Relaxed structures from a DFT study of Ga on Si's site at the Si core of the Frank partial of vacancy type in SiC (P63mc)

They can include metastable forms and reference structures, such as a clean host or a free molecule. Learned potentials proposed many of the starting structures, and made any amorphous part.

The defect in the perfect supercell (C384GaSi383, charge +1), relaxed in r2SCAN:
768
Lattice="15.992 -20.1532 0 15.992 20.1532 0 0 0 12.3107" pbc="T T T"
Si 15.996 -20.136 0.008
Si 17.768 -17.628 0.003
C 17.77 -15.734 0
C 10.661 -13.228 0
C 15.992 -13.225 0
C 21.323 -13.226 0
Si 14.215 -12.595 0
Si 19.546 -12.595 0
C 8.884 -10.704 0.001
C 14.215 -10.701 0.001
C 19.546 -10.701 0
Si 10.661 -10.079 0.001
Si 15.992 -10.077 0.001
Si 21.323 -10.078 0.001
C 10.661 -8.19 0.001
C 15.992 -8.189 0
C 21.322 -8.189 -0.001
Si 7.109 -7.561 0.002
Si 12.438 -7.559 0.001
Si 17.769 -7.558 0
Si 23.099 -7.559 0
C 7.112 -5.667 0.001
C 12.438 -5.665 0.001
C 17.768 -5.664 0
Si 5.332 -5.043 0.001
Si 10.661 -5.04 0
Si 15.991 -5.04 0
C 10.662 -3.152 0.002
C 15.992 -3.152 0
C 21.322 -3.152 -0.001
Si 3.558 -2.523 0.006
Si 8.885 -2.52 0.001
Si 14.215 -2.52 0
Si 19.545 -2.521 -0.001
C 3.553 -0.626 0.005
C 8.884 -0.626 0.002
C 14.215 -0.627 0.001
C 19.546 -0.627 0
Si 5.328 -0.001 0.005
Si 10.661 -0.002 0.003
Si 15.992 -0.003 0.001
Si 21.323 -0.002 0
Si 26.655 -0.002 -0.001
C 5.331 1.888 0.002
C 10.661 1.886 0.001
C 15.992 1.885 0
C 21.323 1.886 -0.001
Si 7.108 2.519 0.002
Si 12.438 2.517 0.001
Si 17.769 2.517 0.001
Si 23.1 2.517 0
Si 28.432 2.519 0
C 7.108 4.413 0.001
C 12.438 4.411 0
C 17.769 4.41 0
C 23.1 4.411 -0.001
C 28.431 4.414 -0.001
Si 5.331 5.04 0
Si 10.661 5.036 0
Si 15.992 5.035 0
Si 21.323 5.035 -0.001
Si 26.654 5.037 -0.001
C 10.661 6.924 0
C 15.992 6.922 0
C 21.323 6.923 0
Si 8.884 7.556 0
Si 14.215 7.554 0
Si 19.545 7.554 0
Si 24.876 7.555 0
C 14.215 9.448 0
C 19.546 9.447 0.001
C 8.884 9.45 0
Si 10.662 10.073 0
Si 15.993 10.073 0.001
Si 21.323 10.071 0.001
C 10.661 11.962 -0.001
C 15.992 11.959 -0.001
C 21.325 11.957 -0.001
Si 12.439 12.593 -0.001
Si 17.769 12.596 0.002
C 17.769 14.487 0.002
Si 15.105 -17.628 1.539
C 15.103 -15.734 1.539
Si 13.327 -15.114 1.538
Si 18.658 -15.113 1.539
C 13.326 -13.226 1.539
C 18.658 -13.225 1.54
Si 11.549 -12.596 1.538
Si 16.88 -12.595 1.539
C 11.549 -10.702 1.54
C 16.88 -10.7 1.539
C 22.211 -10.702 1.539
Si 13.326 -10.078 1.54
Si 18.657 -10.077 1.54
C 7.997 -8.192 1.54
C 13.326 -8.19 1.539
C 18.657 -8.189 1.539
C 23.988 -8.19 1.538
Si 9.774 -7.56 1.54
Si 15.104 -7.559 1.54
Si 20.434 -7.558 1.539
Si 25.765 -7.559 1.538
C 9.774 -5.666 1.54
C 15.103 -5.664 1.539
C 20.434 -5.664 1.538
C 25.765 -5.665 1.536
Si 7.996 -5.041 1.54
Si 13.326 -5.04 1.539
Si 18.657 -5.04 1.538
Si 23.988 -5.04 1.536
C 2.773 -3.194 1.548
C 8.001 -3.153 1.541
C 13.327 -3.152 1.54
C 18.657 -3.152 1.538
C 23.987 -3.152 1.537
C 29.321 -3.152 1.536
Si 6.221 -2.521 1.542
Si 11.55 -2.52 1.54
Si 16.88 -2.521 1.539
Si 22.211 -2.521 1.537
Si 27.545 -2.521 1.534
C 6.219 -0.626 1.542
C 11.55 -0.626 1.541
C 16.88 -0.627 1.539
C 22.212 -0.627 1.538
C 27.543 -0.626 1.537
C 0.887 -0.521 1.538
Si 2.659 0.016 1.545
Si 7.996 -0.001 1.542
Si 13.327 -0.002 1.54
Si 18.657 -0.003 1.539
Si 23.989 -0.002 1.538
Si 29.325 -0.003 1.538
C 2.675 1.905 1.54
C 7.996 1.887 1.54
C 13.326 1.885 1.54
C 18.657 1.885 1.539
C 23.988 1.886 1.538
C 29.32 1.888 1.538
Si 4.446 2.527 1.542
Si 9.773 2.518 1.541
Si 15.104 2.517 1.54
Si 20.434 2.517 1.539
Si 25.766 2.518 1.538
C 4.446 4.42 1.54
C 9.773 4.412 1.539
C 15.103 4.41 1.539
C 20.434 4.411 1.538
C 25.765 4.412 1.538
Si 7.996 5.037 1.539
Si 13.326 5.035 1.539
Si 18.657 5.035 1.538
Si 23.988 5.035 1.538
C 7.996 6.925 1.539
C 13.326 6.923 1.539
C 18.657 6.922 1.539
C 23.988 6.924 1.539
Si 6.219 7.557 1.539
Si 11.55 7.555 1.538
Si 16.88 7.554 1.538
Si 22.211 7.554 1.539
C 11.55 9.449 1.539
C 16.881 9.447 1.539
C 22.212 9.448 1.54
Si 7.996 10.075 1.539
Si 13.327 10.073 1.539
Si 18.658 10.072 1.54
Si 23.988 10.072 1.54
C 13.327 11.96 1.538
C 18.659 11.959 1.54
Si 15.105 12.596 1.539
Si 20.44 12.586 1.542
C 15.105 14.486 1.538
C 20.449 14.47 1.541
Si 13.332 15.114 1.535
Si 18.67 15.111 1.539
Ga 16.878 17.644 1.53
Si 15.999 -20.136 3.075
C 15.987 -18.247 3.087
Si 17.769 -17.628 3.08
C 17.77 -15.734 3.079
Si 15.992 -15.113 3.078
C 10.661 -13.228 3.078
C 15.992 -13.225 3.079
C 21.323 -13.226 3.079
Si 14.215 -12.595 3.077
Si 19.546 -12.595 3.078
C 8.884 -10.704 3.079
C 14.215 -10.701 3.078
C 19.546 -10.701 3.078
Si 10.661 -10.079 3.079
Si 15.992 -10.077 3.079
Si 21.323 -10.078 3.078
C 10.661 -8.19 3.079
C 15.992 -8.189 3.078
C 21.322 -8.189 3.077
Si 7.109 -7.562 3.08
Si 12.438 -7.559 3.079
Si 17.769 -7.558 3.078
Si 23.099 -7.559 3.077
C 7.113 -5.668 3.081
C 12.438 -5.664 3.078
C 17.768 -5.664 3.077
C 23.099 -5.665 3.075
Si 5.334 -5.042 3.078
Si 10.661 -5.04 3.079
Si 15.991 -5.04 3.077
Si 21.322 -5.04 3.076
Si 26.655 -5.041 3.074
C 5.352 -3.154 3.091
C 10.663 -3.152 3.08
C 15.992 -3.152 3.078
C 21.322 -3.152 3.076
C 26.652 -3.152 3.075
Si 3.565 -2.525 3.074
Si 8.886 -2.52 3.08
Si 14.215 -2.52 3.078
Si 19.545 -2.521 3.077
Si 24.876 -2.52 3.074
C 3.555 -0.627 3.079
C 8.884 -0.626 3.08
C 14.215 -0.627 3.079
C 19.546 -0.627 3.078
C 24.877 -0.626 3.076
C 30.21 -0.626 3.077
Si 5.329 -0.001 3.081
Si 10.661 -0.002 3.08
Si 15.992 -0.003 3.079
Si 21.323 -0.002 3.077
Si 26.656 -0.001 3.076
C 5.332 1.888 3.079
C 10.661 1.886 3.079
C 15.992 1.885 3.078
C 21.323 1.886 3.077
C 26.654 1.887 3.076
Si 7.108 2.519 3.08
Si 12.438 2.517 3.079
Si 17.769 2.517 3.078
Si 23.1 2.517 3.077
Si 28.432 2.519 3.077
C 7.108 4.413 3.079
C 12.438 4.411 3.078
C 17.769 4.41 3.078
C 23.1 4.411 3.077
C 28.431 4.414 3.077
Si 5.331 5.04 3.078
Si 10.661 5.036 3.078
Si 15.992 5.035 3.077
Si 21.323 5.035 3.077
Si 26.654 5.037 3.077
C 10.661 6.924 3.078
C 15.992 6.922 3.078
C 21.323 6.923 3.078
Si 8.884 7.556 3.078
Si 14.215 7.554 3.077
Si 19.546 7.553 3.078
Si 24.876 7.555 3.078
C 14.215 9.447 3.078
C 19.546 9.447 3.079
C 8.884 9.45 3.078
Si 10.662 10.074 3.078
Si 15.993 10.072 3.078
Si 21.324 10.07 3.081
C 10.661 11.962 3.076
C 15.992 11.959 3.078
C 21.325 11.956 3.081
Si 12.439 12.593 3.077
Si 17.77 12.594 3.08
C 12.438 14.487 3.075
C 17.771 14.485 3.079
Si 15.988 15.112 3.086
Si 14.217 17.63 3.08
C 15.945 16.959 3.172
Si 15.103 -17.625 4.62
C 15.102 -15.733 4.62
Si 13.326 -15.113 4.616
Si 18.657 -15.113 4.617
C 13.326 -13.226 4.617
C 18.658 -13.225 4.618
Si 11.549 -12.596 4.616
Si 16.881 -12.594 4.617
C 11.549 -10.702 4.617
C 16.88 -10.7 4.617
C 22.211 -10.702 4.617
Si 7.996 -10.081 4.618
Si 13.327 -10.078 4.618
Si 18.657 -10.077 4.617
C 7.997 -8.192 4.619
C 13.326 -8.19 4.617
C 18.657 -8.189 4.617
C 23.988 -8.19 4.615
Si 9.774 -7.56 4.618
Si 15.104 -7.558 4.617
Si 20.434 -7.558 4.616
Si 25.765 -7.56 4.615
C 9.775 -5.665 4.618
C 15.103 -5.664 4.617
C 20.433 -5.664 4.615
C 25.764 -5.665 4.614
Si 7.997 -5.041 4.619
Si 13.326 -5.04 4.617
Si 18.657 -5.04 4.615
Si 23.987 -5.041 4.613
C 2.668 -3.153 4.62
C 8.004 -3.153 4.622
C 13.327 -3.152 4.618
C 18.656 -3.152 4.616
C 23.987 -3.152 4.614
C 29.306 -3.155 4.624
Si 6.226 -2.52 4.623
Si 11.55 -2.52 4.618
Si 16.88 -2.521 4.616
Si 22.21 -2.521 4.614
Si 27.536 -2.52 4.614
C 0.888 -0.626 4.616
C 6.22 -0.626 4.62
C 11.55 -0.626 4.618
C 16.88 -0.627 4.617
C 22.211 -0.627 4.615
C 27.542 -0.626 4.615
Si 2.665 -0.004 4.617
Si 7.996 -0.001 4.62
Si 13.327 -0.002 4.618
Si 18.657 -0.003 4.617
Si 23.989 -0.002 4.616
Si 29.323 -0.001 4.615
C 2.665 1.887 4.617
C 7.996 1.887 4.619
C 13.326 1.885 4.617
C 18.657 1.885 4.616
C 23.988 1.886 4.615
C 29.319 1.888 4.617
Si 4.442 2.519 4.618
Si 9.773 2.518 4.618
Si 15.104 2.517 4.617
Si 20.434 2.517 4.616
Si 25.765 2.518 4.616
C 4.442 4.414 4.617
C 9.773 4.412 4.617
C 15.103 4.41 4.617
C 20.434 4.411 4.616
C 25.765 4.412 4.616
Si 7.996 5.037 4.617
Si 13.326 5.035 4.616
Si 18.657 5.034 4.616
Si 23.988 5.035 4.615
C 7.996 6.925 4.617
C 13.326 6.923 4.617
C 18.657 6.922 4.617
C 23.988 6.924 4.617
Si 6.219 7.557 4.617
Si 11.549 7.554 4.616
Si 16.881 7.553 4.616
Si 22.211 7.554 4.617
C 11.549 9.448 4.616
C 16.881 9.447 4.617
C 22.212 9.447 4.619
Si 7.996 10.075 4.617
Si 13.326 10.07 4.617
Si 18.658 10.072 4.618
C 13.324 11.957 4.616
C 18.658 11.959 4.618
Si 15.102 12.586 4.621
Si 20.435 12.592 4.619
C 15.098 14.47 4.627
C 20.436 14.486 4.618
Si 13.327 15.11 4.614
Si 18.657 15.114 4.614
Si 16.872 17.629 4.62
C 15.992 -18.264 6.156
Si 17.769 -17.634 6.157
C 17.769 -15.739 6.156
Si 15.992 -15.113 6.156
C 10.661 -13.228 6.155
C 15.993 -13.225 6.156
C 21.323 -13.227 6.156
Si 14.215 -12.595 6.155
Si 19.546 -12.595 6.156
C 8.885 -10.704 6.157
C 14.215 -10.701 6.156
C 19.546 -10.701 6.156
Si 10.661 -10.079 6.157
Si 15.992 -10.077 6.156
Si 21.323 -10.078 6.156
C 10.662 -8.191 6.157
C 15.992 -8.189 6.156
C 21.322 -8.19 6.155
Si 7.108 -7.56 6.157
Si 12.439 -7.559 6.157
Si 17.769 -7.558 6.156
Si 23.099 -7.559 6.155
C 7.109 -5.665 6.157
C 12.439 -5.664 6.156
C 17.768 -5.664 6.155
C 23.098 -5.665 6.153
Si 5.33 -5.041 6.156
Si 10.662 -5.04 6.157
Si 15.991 -5.04 6.155
Si 21.322 -5.04 6.153
Si 26.652 -5.041 6.152
C 5.333 -3.152 6.159
C 10.664 -3.152 6.158
C 15.992 -3.152 6.156
C 21.321 -3.152 6.154
C 26.648 -3.153 6.155
Si 3.553 -2.52 6.156
Si 8.887 -2.52 6.159
Si 14.215 -2.52 6.156
Si 19.545 -2.521 6.154
Si 24.873 -2.52 6.152
C 3.554 -0.626 6.158
C 8.885 -0.626 6.158
C 14.215 -0.627 6.156
C 19.546 -0.627 6.155
C 24.876 -0.626 6.154
C 30.208 -0.626 6.154
Si 0.002 0 6.155
Si 5.331 -0.001 6.159
Si 10.662 -0.002 6.158
Si 15.992 -0.003 6.156
Si 21.323 -0.002 6.155
Si 26.654 -0.001 6.155
C 5.33 1.887 6.157
C 10.661 1.886 6.157
C 15.992 1.885 6.156
C 21.323 1.886 6.155
C 26.653 1.887 6.154
Si 7.107 2.519 6.157
Si 12.439 2.517 6.157
Si 17.769 2.517 6.156
Si 23.099 2.517 6.155
Si 28.43 2.519 6.155
C 7.107 4.413 6.156
C 12.438 4.411 6.156
C 17.769 4.41 6.155
C 23.099 4.411 6.155
C 28.43 4.414 6.155
Si 5.33 5.037 6.156
Si 10.661 5.036 6.155
Si 15.992 5.034 6.155
Si 21.322 5.035 6.155
Si 26.653 5.037 6.154
C 10.661 6.923 6.156
C 15.992 6.922 6.155
C 21.323 6.923 6.156
Si 8.884 7.556 6.155
Si 14.215 7.553 6.155
Si 19.546 7.554 6.155
Si 24.876 7.555 6.155
C 8.884 9.45 6.155
C 14.215 9.447 6.155
C 19.546 9.448 6.156
Si 10.661 10.073 6.155
Si 15.994 10.069 6.157
Si 21.323 10.072 6.157
C 10.66 11.961 6.154
C 15.994 11.955 6.157
C 21.323 11.961 6.157
Si 12.438 12.591 6.155
Si 17.77 12.592 6.157
C 12.435 14.485 6.154
C 17.769 14.486 6.157
Si 15.991 15.111 6.154
C 15.992 16.999 6.171
Si 14.215 17.632 6.153
Si 15.104 -17.633 7.695
C 15.103 -15.738 7.694
Si 13.326 -15.115 7.693
Si 18.657 -15.115 7.695
C 13.327 -13.227 7.694
C 18.658 -13.226 7.695
Si 11.55 -12.597 7.694
Si 16.881 -12.594 7.694
C 11.55 -10.702 7.695
C 16.881 -10.7 7.695
C 22.211 -10.702 7.694
Si 7.996 -10.08 7.696
Si 13.327 -10.078 7.695
Si 18.658 -10.077 7.695
C 7.996 -8.191 7.696
C 13.326 -8.19 7.695
C 18.657 -8.189 7.694
C 23.987 -8.191 7.693
Si 9.773 -7.559 7.696
Si 15.104 -7.558 7.695
Si 20.434 -7.558 7.694
Si 25.764 -7.56 7.693
C 9.773 -5.665 7.695
C 15.103 -5.664 7.694
C 20.433 -5.664 7.693
C 25.762 -5.666 7.691
Si 7.996 -5.04 7.695
Si 13.326 -5.04 7.694
Si 18.657 -5.04 7.693
Si 23.986 -5.041 7.691
C 2.667 -3.152 7.697
C 7.997 -3.152 7.697
C 13.327 -3.152 7.696
C 18.657 -3.152 7.694
C 23.984 -3.152 7.692
C 29.314 -3.154 7.691
Si 6.218 -2.52 7.696
Si 11.551 -2.52 7.695
Si 16.88 -2.521 7.694
Si 22.209 -2.52 7.692
Si 27.539 -2.521 7.69
C 0.889 -0.625 7.695
C 6.219 -0.626 7.697
C 11.55 -0.626 7.696
C 16.88 -0.627 7.695
C 22.211 -0.626 7.693
C 27.542 -0.626 7.692
Si 2.666 -0.001 7.698
Si 7.996 -0.001 7.697
Si 13.327 -0.002 7.696
Si 18.657 -0.003 7.695
Si 23.988 -0.002 7.694
Si 29.32 -0.001 7.694
C 2.665 1.888 7.696
C 7.996 1.887 7.696
C 13.326 1.886 7.695
C 18.657 1.885 7.694
C 23.988 1.886 7.693
C 29.319 1.888 7.693
Si 4.442 2.519 7.697
Si 9.773 2.518 7.696
Si 15.104 2.517 7.695
Si 20.434 2.517 7.694
Si 25.765 2.518 7.694
C 4.442 4.413 7.695
C 9.773 4.412 7.695
C 15.103 4.41 7.694
C 20.434 4.41 7.694
C 25.764 4.412 7.693
Si 7.995 5.037 7.694
Si 13.326 5.035 7.694
Si 18.657 5.034 7.694
Si 23.988 5.036 7.693
C 7.996 6.925 7.695
C 13.326 6.922 7.694
C 18.658 6.922 7.695
C 23.988 6.924 7.694
Si 6.219 7.557 7.694
Si 11.55 7.555 7.694
Si 16.881 7.553 7.694
Si 22.211 7.554 7.694
C 11.55 9.448 7.694
C 16.882 9.445 7.695
C 22.211 9.449 7.695
Si 7.996 10.074 7.695
Si 13.327 10.071 7.694
Si 18.658 10.072 7.696
C 13.326 11.959 7.693
C 18.658 11.96 7.695
Si 15.104 12.59 7.695
Si 20.435 12.593 7.696
C 15.102 14.483 7.693
C 20.435 14.488 7.696
Si 13.326 15.111 7.69
Si 18.657 15.113 7.695
Si 16.88 17.633 7.695
C 15.991 -18.264 9.232
Si 17.768 -17.634 9.236
C 17.769 -15.738 9.234
Si 15.992 -15.113 9.232
C 10.661 -13.228 9.233
C 15.993 -13.225 9.233
C 21.323 -13.227 9.233
Si 14.215 -12.595 9.233
Si 19.546 -12.595 9.233
C 8.885 -10.703 9.234
C 14.215 -10.701 9.234
C 19.546 -10.701 9.233
Si 10.661 -10.079 9.234
Si 15.992 -10.077 9.234
Si 21.323 -10.078 9.233
C 10.661 -8.19 9.234
C 15.992 -8.189 9.233
C 21.322 -8.19 9.232
Si 7.108 -7.56 9.235
Si 12.438 -7.559 9.234
Si 17.769 -7.558 9.233
Si 23.099 -7.559 9.233
C 7.108 -5.665 9.234
C 12.438 -5.664 9.234
C 17.768 -5.664 9.233
C 23.099 -5.665 9.231
Si 5.33 -5.041 9.235
Si 10.661 -5.04 9.233
Si 15.991 -5.04 9.233
Si 21.322 -5.04 9.231
Si 26.651 -5.041 9.228
C 5.332 -3.152 9.236
C 10.663 -3.152 9.235
C 15.992 -3.152 9.233
C 21.322 -3.152 9.232
C 26.645 -3.153 9.227
Si 3.551 -2.52 9.237
Si 8.886 -2.52 9.233
Si 14.215 -2.52 9.234
Si 19.545 -2.521 9.232
Si 24.872 -2.52 9.229
C 3.553 -0.626 9.236
C 8.884 -0.626 9.235
C 14.215 -0.626 9.234
C 19.546 -0.627 9.233
C 24.876 -0.626 9.231
C 30.207 -0.626 9.231
Si 0.001 0 9.237
Si 5.33 -0.001 9.237
Si 10.662 -0.002 9.236
Si 15.992 -0.002 9.234
Si 21.323 -0.002 9.233
Si 26.654 -0.001 9.232
C 5.33 1.887 9.235
C 10.661 1.886 9.234
C 15.992 1.885 9.233
C 21.323 1.886 9.232
C 26.653 1.887 9.231
Si 7.107 2.519 9.235
Si 12.438 2.517 9.234
Si 17.769 2.517 9.233
Si 23.1 2.517 9.233
Si 28.43 2.519 9.233
C 7.107 4.413 9.234
C 12.438 4.411 9.233
C 17.769 4.41 9.233
C 23.099 4.411 9.232
C 28.43 4.414 9.232
Si 5.33 5.037 9.233
Si 10.661 5.036 9.233
Si 15.992 5.034 9.233
Si 21.322 5.035 9.232
Si 26.653 5.037 9.232
C 10.661 6.923 9.233
C 15.992 6.922 9.233
C 21.323 6.923 9.233
Si 8.884 7.556 9.233
Si 14.215 7.554 9.233
Si 19.546 7.554 9.233
Si 24.876 7.555 9.233
C 8.884 9.45 9.233
C 14.215 9.447 9.233
C 19.546 9.448 9.234
Si 10.661 10.073 9.233
Si 15.993 10.07 9.233
Si 21.323 10.073 9.235
C 10.66 11.961 9.232
C 15.993 11.956 9.231
C 21.323 11.961 9.234
Si 12.437 12.591 9.232
Si 17.769 12.593 9.235
C 12.434 14.485 9.229
C 17.769 14.487 9.234
Si 15.99 15.111 9.231
C 15.99 16.999 9.22
Si 14.213 17.631 9.228
Si 15.102 -17.625 10.77
C 15.102 -15.732 10.769
Si 13.326 -15.113 10.77
Si 18.657 -15.114 10.772
C 13.326 -13.225 10.772
C 18.658 -13.225 10.772
Si 11.549 -12.596 10.771
Si 16.881 -12.595 10.772
C 11.549 -10.702 10.773
C 16.881 -10.7 10.772
C 22.211 -10.702 10.772
Si 7.996 -10.08 10.773
Si 13.326 -10.078 10.773
Si 18.657 -10.077 10.773
C 7.997 -8.192 10.772
C 13.326 -8.19 10.772
C 18.657 -8.189 10.772
C 23.988 -8.19 10.771
Si 9.774 -7.56 10.773
Si 15.104 -7.558 10.773
Si 20.434 -7.558 10.772
Si 25.765 -7.56 10.771
C 9.774 -5.665 10.773
C 15.103 -5.664 10.772
C 20.434 -5.664 10.771
C 25.764 -5.665 10.769
Si 7.996 -5.041 10.772
Si 13.326 -5.04 10.772
Si 18.657 -5.04 10.771
Si 23.988 -5.04 10.769
C 2.664 -3.152 10.776
C 8.001 -3.153 10.773
C 13.327 -3.152 10.773
C 18.657 -3.152 10.772
C 23.986 -3.152 10.77
C 29.301 -3.154 10.759
Si 6.222 -2.519 10.77
Si 11.55 -2.52 10.773
Si 16.88 -2.521 10.772
Si 22.21 -2.521 10.77
Si 27.535 -2.521 10.764
C 0.886 -0.626 10.773
C 6.219 -0.626 10.774
C 11.55 -0.626 10.774
C 16.881 -0.627 10.772
C 22.211 -0.626 10.771
C 27.541 -0.626 10.769
Si 2.663 -0.003 10.779
Si 7.996 -0.001 10.775
Si 13.327 -0.002 10.774
Si 18.657 -0.003 10.773
Si 23.988 -0.002 10.771
Si 29.321 -0.001 10.773
C 2.664 1.888 10.774
C 7.996 1.887 10.773
C 13.326 1.885 10.773
C 18.657 1.885 10.772
C 23.988 1.886 10.771
C 29.318 1.889 10.769
Si 4.441 2.519 10.775
Si 9.773 2.518 10.774
Si 15.104 2.517 10.773
Si 20.434 2.517 10.772
Si 25.765 2.518 10.771
C 4.442 4.414 10.773
C 9.773 4.412 10.772
C 15.103 4.41 10.772
C 20.434 4.411 10.771
C 25.765 4.412 10.771
Si 7.996 5.037 10.772
Si 13.326 5.035 10.772
Si 18.657 5.035 10.771
Si 23.988 5.035 10.771
C 7.996 6.925 10.772
C 13.326 6.923 10.772
C 18.657 6.922 10.772
C 23.988 6.924 10.772
Si 6.219 7.557 10.771
Si 11.549 7.554 10.771
Si 16.88 7.554 10.772
Si 22.211 7.554 10.771
C 11.549 9.448 10.771
C 16.881 9.447 10.772
C 22.212 9.448 10.772
Si 7.996 10.075 10.772
Si 13.326 10.071 10.772
Si 18.658 10.073 10.773
C 13.324 11.957 10.77
C 18.658 11.96 10.773
Si 15.101 12.587 10.768
Si 20.434 12.593 10.774
C 15.097 14.47 10.761
C 20.435 14.487 10.774
Si 13.326 15.111 10.765
Si 18.655 15.114 10.775
Si 16.866 17.628 10.767
C 15.942 16.963 12.226
C 15.986 -18.246 12.301
Si 15.991 -15.113 12.309
C 23.099 -5.665 12.309
Si 21.322 -5.04 12.309
Si 26.655 -5.04 12.307
C 5.347 -3.154 12.308
C 26.652 -3.152 12.308
Si 24.876 -2.521 12.308
C 24.877 -0.626 12.309
C 30.209 -0.627 12.307
C 26.654 1.887 12.309
C 12.438 14.487 12.308
Si 15.986 15.115 12.296
Si 14.216 17.627 12.291
